compound & space group & case & functional & remark & result \\
\hline
Ru (0001), bare & - & reaction Ru(EtCp)2 → C14H17Ru* + H* (by C-H scission; Ru(EtCp)2 = bis(ethylcyclopentadienyl)ruthenium) at a full inhibitor layer of N,N-dimethylaniline (bound by PhNMe2 → C8H10N* + ½ H2; 1.9 per nm²), 1.57 nm² cell & rev-vdW-DF2//r2SCAN+rVV10 & not checked against measurements & energy of the transition state with respect to the separated reactants 0.93 eV; activation barrier from the adsorbed state 1.67 eV; transition-state destabilization by the inhibitor (positive if raised), inhibited minus uninhibited surface at their respective best sites 2.77 eV; reaction energy to the adsorbed products, relative to the separated reactants 0.66 eV \\
amorphous SiO2 with 4.1 OH per nm² & - & Cl atom (in ClSi; bonded to Si) of the adsorbed product of the step O-H* + (O)2SiCl2* → (O)3SiCl* + HCl (earlier: SiCl4 binds at O-H and loses Cl as HCl, then the grafted group loses Cl as HCl to another O-H), coverage 0.69 per nm² & PBEsol ΔSCF on r2SCAN+rVV10 geometries & its lab check passed, but had no case like this; one small patch, and a learned potential made the glass; the surface is metastable, as it has a lower form; the product may have lower forms & Cl 2p3/2 BE (vs. E$_{vac}$ of the adsorbate-free surface, one-point calibration to experiment) 205.73 eV \\
orthorhombic TiSi$_2$ & Fddd, No. 70 & freestanding NW (wire axis ∥ [010], D = 1.32 nm), with a the shortest axis and c the longest, 81 atoms per repeat, as Ti27Si54 & PBEsol on rescaled r2SCAN geometries & not checked against measurements; partly reconstructed from the ideal cut & formation energy per atom relative to the parent bulk crystal at 0 K 0.557 eV atom⁻¹; excess energy normalized by the nominal surface area at 0 K 2.13 J/m^2 \\
fluorite-type CoSi$_2$ & Fm$\bar{3}$m, No. 225 & tin substituting for silicon & RPBE & not checked against measurements & V$_{rel}$ 11.0 Å³; slope of the defect formation energy versus biaxial strain in the (001) plane (tensile positive) -88 meV/%; strain derivative of the defect formation energy under uniaxial tension along [100] -27 meV/% \\
CH$_3$C adlayer/HfSi(210) (Si-terminated, b < c < a) & - & 1.07 nm² cell & RPBE//rev-vdW-DF2 & not checked against measurements & average formation energy per adsorbate at a coverage of 8.4 nm⁻², relative to gas-phase CH$_4$ and H$_2$ 3.00 eV; average formation energy per adsorbate at a coverage of 9.4 nm⁻², relative to gas-phase CH$_4$ and H$_2$ 3.20 eV; average formation energy per adsorbate at a coverage of 10.3 nm⁻², relative to gas-phase CH$_4$ and H$_2$ 3.47 eV; average formation energy per adsorbate at a coverage of 11.2 nm⁻², relative to gas-phase CH$_4$ and H$_2$ 3.64 eV \\
bare (110)-oriented tungsten surface & - & C atom (bonded to 2 C and S, and to W of the surface) of intact adsorbed PhSH, coverage 0.88 per nm² & PBEsol ΔSCF on r2SCAN+rVV10 geometries & not checked against measurements; at best metastable, as a reacted form is lower & core-level C 1s binding-energy shift (relative to C bonded to 2 C and S in gaseous PhSH, after adding the adsorbate-free surface's work function) -1.48 eV \\
diamond(100) slab with O surface coverage of 23.7 atoms per square nanometre, built from the bare (2×1) surface with symmetric dimers & - & 1.01 nm² cell & HSE06//r2SCAN+rVV10 & a rebuilt layer, which a real surface needn't reach; r2SCAN+rVV10 missed its lab check on level shifts; r2SCAN+rVV10's magnetism here may be an artefact & vacuum level shift relative to the unmodified surface, referenced to the electrostatic potential deep in the slab 3.49 eV \\
underdense amorphous InGaZnO$_4$ of density 5.53 g/cm³ & - & O atom (bonded to 1 Ga and 2 Zn; 2.78 Å from the defect) at an O vacancy (charge 0; the missing O was bonded to 1 In and 2 Ga; nearest metals Ga at 1.5 Å, In at 1.7 Å, Ga at 2.5 Å, Zn at 3.3 Å and In at 3.4 Å) & DFT-r2SCAN & such values missed their lab check; a learned potential made the glass & ¹⁷O C_Q 5.19 MHz; asymmetry η$_Q$ of the quadrupole coupling tensor 0.29 \\